DFT results

PW91 gives NbMoN₂ [P-3m1] a DOS near EF (about ±0.2 eV) of 0.386 states/eV per atom and an average electron speed at the Fermi level of 6.126 10⁵ m/s.
revPBE predicts that Co3PtNi3 [R3m] (+2% uniaxial strain along [0001]) has a DOS near EF (about ±0.2 eV) of 1.235 states/eV per atom, a spin polarisation near the Fermi level of -73.86 % and a largest on-site spin moment of 1.722 Bohr magnetons.
LDA gives Mn₂Ni [I4/mmm] (remark: not the ground state) a DOS near EF (about ±0.2 eV) of 1.720 states/eV per atom, an average electron speed at the Fermi level of 2.253 10⁵ m/s, a spin polarisation near the Fermi level of -0.38 % and a largest on-site spin moment of 0.048 Bohr magnetons.
PBEsol gives Ta₂Co [I4/mcm] a DOS near EF (about ±0.2 eV) of 0.824 states/eV per atom, a Drude plasma energy ħω_p averaged over directions of 3.737 eV, an in-plane Drude plasma frequency of 3.772 eV, a c-axis Drude plasma frequency of 3.666 eV, an orientation-averaged ρλ product of 12.45 10⁻¹⁶ Ω m² and an in-plane ρ0 × λ (⊥ c) of 12.38 10⁻¹⁶ Ω m².
WC predicts that HfZr4N5 [I4/m] has a DOS near EF (about ±0.2 eV) of 0.348 states/eV per atom.
LDA gives Ag₃Sb [Pmm2] a DOS near EF (about ±0.2 eV) of 0.291 states/eV per atom and an average electron speed at the Fermi level of 9.266 10⁵ m/s.
PBE predicts that AuZn₃ [Pm-3m] has a DOS near EF (about ±0.2 eV) of 0.259 states/eV per atom, an average electron speed at the Fermi level of 13.15 10⁵ m/s, a Voigt–Reuss–Hill shear modulus of 13.17 GPa, an aggregate Young's modulus Y (VRH) of 37.76 GPa, an elastic stiffness c11 of 119.6 GPa and an elastic stiffness c12 of 82.58 GPa.
LDA predicts that TaRu₃ [Pm-3m] has a DOS near EF (about ±0.2 eV) of 1.059 states/eV per atom and an average electron speed at the Fermi level of 5.055 10⁵ m/s.